Simulation summary

According to PBEsol on rescaled r²SCAN geometries, a free-standing (010) slab, 0.4 nm thick, of Ru₂Si (#62) (2-atomic-layer film with current flowing along [001] at 300 K) (remark: not checked against measurements; very sensitive to the Fermi level) has a ballistic conductance per width of 1.75 G₀/nm, a ballistic conductance per cross-sectional area of 0.340 ×10¹⁵ S/m², a ratio to the bulk's ballistic conductance per area of 0.621 and a ratio to the bulk's conductivity (at the same constant relaxation time) of 0.443.

At the r²SCAN level, La3Pt2 (R-3) shows a lattice constant a (hexagonal axes) of 9.125 Å and a lattice constant c (hexagonal axes) of 17.453 Å.

According to r²SCAN, a C dangling bond (backed by three Si, a C adatom over a second-layer C) with added H near the interface of SiO2 on the polar faces of 4H-SiC (model 2) (0.4 Å deep in amorphous SiO₂ measured from interface 1, SiO₂ on the (0001) Si face of 4H-SiC) (remark: one site in one model; shallow levels aren't counted; a lower structure may be missing; the defect moves or rebonds away from this site) has a stable charge with the Fermi level at the VBM of 4H-SiC of 2 e and a stable charge with the Fermi level at the CBM of 4H-SiC of 0.00 e.

At the transition-state theory on rev-vdW-DF2//r²SCAN+rVV10 level, the reaction [C4H9S]* + Ru(tmm)(CO)3 → [C4H9S]Ru(tmm)(CO)2* + CO (Ru(tmm)(CO)3 = tricarbonyl(trimethylenemethane)ruthenium) at a full inhibitor layer of butanethiol (bound by BuSH → C4H9S* + ½ H2; 5.9 per nm²) on clean Mo(110) surface (1.54 nm² periodic slab, gas held at 10 Pa) (remark: not checked against measurements; from a constrained structure, not a true saddle; other bonds change too; the final products' energy is unknown; with estimated vibrations) shows a log10 of the net rate per site in s⁻¹, ignoring competing reactions (150 °C) of -42.3, a log10 of the net rate per site in s⁻¹, ignoring competing reactions (250 °C) of -34.8 and a log10 of the net rate per site in s⁻¹, ignoring competing reactions (350 °C) of -29.6.